Q: What does GW (G0W0@r2SCAN) give for Mg₃CdBeSeTe₄ (space group Cm)?
A: The calculated minimum vertical band gap is 2.728 eV.

Task: estimate the PBE0@PBE result for Sn₂GeSiO₈ (space group I4̄).
Answer: calculated minimum vertical band gap 4.163 eV

Q: What does DFT (r2SCAN) give for PbMg₂SeTe₂ (space group Cm)?
A: The calculated minimum vertical band gap is 2.181 eV.

Q: What does hybrid DFT (HSE06) give for Ba₂LaNbO₆ (space group C2/m)?
A: The calculated minimum vertical band gap is 4.729 eV.

Task: estimate the hybrid DFT (HSE06) result for ZnTiF6 (space group Fm-3m) (at 16 GPa).
Answer: calculated minimum vertical band gap 6.487 eV

As measured, unstrained Bi2O3 (β, tetragonal, P-421c) has a band gap of 2.58 eV.
Task: estimate the GW (G0W0@HSE06) result for alpha-bismuth trioxide (space group P2₁/c) (uniaxial strain ε = +1% along [100]).
Answer: calculated minimum vertical band gap 3.831 eV

Task: estimate the DD-PBE0 result for BaSrRhH₅ (space group Imm2) (uniaxial strain ε = -2.4% along [100]).
Answer: calculated minimum vertical band gap 1.147 eV

Q: What does HSE06+D3 give for In₅Ga₃Te₄Se₄ (space group P3m1)?
A: The calculated minimum vertical band gap is 0.714 eV.

Q: What does HSE03 give for C₁₂H₃₂N₂S₉ (space group C2)?
A: The calculated minimum vertical band gap is 2.955 eV.

Q: What does r2SCAN+D3(BJ) give for arsenic(V) chloride (AsCl₅) (space group P6₃/mmc)?
A: The calculated minimum vertical band gap is 1.382 eV.

Q: What does DSH give for gallium(II) iodide (GaI₂) (space group Cm)?
A: The calculated minimum vertical band gap is 3.821 eV.

Q: What does LMBJ give for Na2SeS (space group P63mc) (+1.6% biaxial strain in the (10-10) plane)?
A: The calculated minimum vertical band gap is 2.183 eV.